Computed values

amorphous SiO2 (4.1 OH/nm²), etch step (*O)3Si(OH) + HF(g) + H2O(g) → (*O)2SiF(OH) + *OH + H2O(g) (HF breaking the Si-O back bond, with H2O as the proton's relay), initial d(Si–O) = 1.60, 1.63, 1.64, 1.64 Å at one Si site, 1.45 nm² supercell | transition-state theory on r2SCAN+rVV10 (remark: this method missed its lab check on barriers; a higher saddle may lie on the way; one patch of a glass that a learned potential made; one site of one small amorphous model; the products lie above the transition state; the surface is metastable, as it has a lower form) | log10 of the rate constant of crossing the barrier in s⁻¹ (from the adsorbed state, 25 °C) -5.1 | log10 of the rate constant of crossing the barrier in s⁻¹ (from the adsorbed state, 250 °C) 2.5 | log10 of the rate constant of crossing the barrier in s⁻¹ (from the adsorbed state, 600 °C) 6.5
low-density amorphous InGaZnO4 (5.53 g/cm³), O atom (bonded to 3 In and 1 Ga; 3.29 Å from the defect) at interstitial H (charge +1; as a hydroxyl; nearest metals In at 2.5 Å, In at 2.6 Å, Ga at 2.9 Å, In at 3.2 Å and In at 3.5 Å) | LAK on r2SCAN geometries (remark: such values missed their lab check; a learned potential made the glass) | quadrupole coupling C_Q of ¹⁷O 2.73 MHz
amorphous ZrO2 on amorphous SiO2, O atom (bonded to 3 Zr at 1.96 to 2.18 Å; 3.3 Å from the defect's centre; 1.5 Å into the amorphous ZrO2 from the interface) at an O vacancy (charge +1; spin moment 1 μB; 2.8 Å into the amorphous ZrO2 from the interface) in a stack | PBEsol ΔSCF on HSE06 geometries (remark: atoms' shifts narrowly missed their lab check; one small model of the interface; the mean of any spin-split line; includes a wider rearrangement of the stack; atoms move off their sites) | core-level O 1s binding-energy shift (relative to the mean line inside the amorphous ZrO2 without the defect) 0.19 eV
the reaction C6H6* → CHCHCHCHCHCH* on Rh(100) | r2SCAN+rVV10//rev-vdW-DF2 (remark: the same calculation in rev-vdW-DF2 missed its lab check) | activation barrier from the adsorbed reactant 1.61 eV | energy of the transition state relative to the gas-phase reactant -1.75 eV
baddeleyite-type HfO2, Si on the Hf site paired with W on the Hf site (Si_Hf–W_Hf), total magnetic moment 1 μB for q = +3 and 0 μB for q = +2 | HSE (remark: the same atoms are lower as another defect; such values missed their lab check) | effective phonon energy (charge +3, along the +3/+2 configuration coordinate) 26 meV | relaxation energy (charge +2, from the geometry of charge +3) 1.50 eV | Huang Rhys factor (charge +2, from the geometry of charge +3) 43 | effective phonon energy (charge +2, along the +3/+2 configuration coordinate) 30 meV | emission width at 0 K (electron capture at charge +3) 0.60 eV
(0001) face of ruthenium with 25% of its hcp hollows filled by oxygen in a 2×2 superstructure, O atom (bonded to C; one of 3 alike) of intact adsorbed Cr(CO)6, coverage = 0.99/nm2 | PBEsol ΔSCF on r2SCAN+rVV10 geometries (remark: not checked against measurements; at best metastable, as a reacted form is lower) | core-level O 1s binding-energy shift (relative to O bonded to C in gaseous Cr(CO)6, after adding the adsorbate-free surface's work function) -1.67 eV
Si(110), with one H on each top Si atom, etch step (*Si)(*SiH)2SiI + I2(g) → (*SiH)2SiI2 + *SiI (I2 breaking the Si-Si back bond), 1.25 nm² cell | RPBE//r2SCAN+rVV10 (remark: not checked against measurements; a ligand bridges two atoms, which the equation doesn't show; other bonds change too) | reaction energy (from the separated reactants to the product) 1.34 eV
initial complex formed between Ta(OH)Cl4 and H2O in the gas phase before protolytic cleavage to Ta(OH)2Cl3 and HCl, spin singlet | PBE0-D3(BJ)//ωB97X-D3(BJ) (remark: not checked against measurements) | enthalpy at 298 K relative to the separated reactants -70.2 kJ/mol
β-Si3N4(0001) with 6.0 NH2 and 6.0 NH per nm², etch step (*N)2(*NH)Si(SH) + HCl(g) → (*N)2(*NH)SiCl + H2S(g) (HCl replacing SH), 1.50 nm² cell | r2SCAN+rVV10 (remark: the saddle may be that of another motion) | Si-Cl distance at the transition state (a bond that the reaction forms) 3.48 Å | S-H distance at the transition state (a bond that the reaction forms) 1.41 Å | Cl-H distance at the transition state (a bond that the reaction breaks) 1.93 Å | Si-S distance at the transition state (a bond that the reaction breaks) 3.75 Å
fluorinated wurtzite ZnO(0001), with 5.6 bridging F per nm², etch step *ZnF2 + *O + HF(g) + H2O(g) → *ZnF2-F + *O-H + H2O(g), where F is shared with Zn and Zn (HF splitting its H-F bond over ZnF2 and O, with H2O as the proton's relay), 1.08 nm² supercell | r2SCAN+rVV10 (remark: the polar slab has an unscreened field) | Zn-F distance at the transition state (a bond that the reaction forms) 2.11 Å | O-H distance at the transition state (a bond that the reaction forms, shorter of two) 1.03 Å | O-H distance at the transition state (a bond that the reaction forms, longer of two) 1.31 Å | F-H distance at the transition state (a bond that the reaction breaks) 1.45 Å | O-H distance at the transition state (a bond that the reaction breaks) 1.17 Å | lower bound on the transition state's imaginary frequency 633 cm-1
ferroelectric o-phase (Pca21) ZrO2 (001) layer between two grounded Mo (110) contacts, 8 cation planes thick, bcc Mo strained to fit the film, abrupt single-domain model, polarization counted from cubic fluorite, with 1/2 O removed and 1/2 F added for each outermost cation at its top interface | PBEsol with a finer k-mesh on r2SCAN+rVV10 geometries (remark: not checked against measurements) | energy difference between the polarities (polarized up minus down) -0.14 J/m²
zinc-blende GaAs in F-43m, cubic, Ga antisite on the As site paired with Si on the As site (Ga_As–Si_As), defect charge -1, Cs point symmetry | RPBE at r2SCAN's lattice (remark: the structure may be metastable in r2SCAN) | mean distance from Si to 4 Ga neighbours (for the defect's Si, 64-site cell, one k-point) 2.405 Å